First-principles data

rhombohedral LiC<sub>4</sub> (#166)
functional: r²SCAN+rVV10
volume per atom: 7.3 Å³ per atom

trigonal Li<sub>2</sub>ZrN<sub>2</sub> (#164)
functional: r2SCAN meta-GGA
volume per atom: 10.1 Å³ per atom